Calculated properties

formula & case & theory & remark & result \\
\hline
wurtzite Al0.75Sc0.25N with Y on 16.7% of the cation sites & stress-free, one quasi-random Al28Sc12Y8N48 cell & HSE06 on r2SCAN+rVV10 geometries & this method missed its lab check & calculated bandgap (counting any defect levels) 4.17 eV \\
hydrogen interstitial (H_i) in a-In-Ga-Zn-O with In:Ga:Zn = 3:1:1 & Fermi energy at E$_C$, chemical potential set by ½H$_2$ & DD-PBE0 & a learned potential made the glass; not checked against measurements & formation energy standard deviation among defect sites, charge +1 0.22 eV; standard deviation of the formation energy over sites in charge state -1 (only hydride configurations counted for charge -1) 0.25 eV \\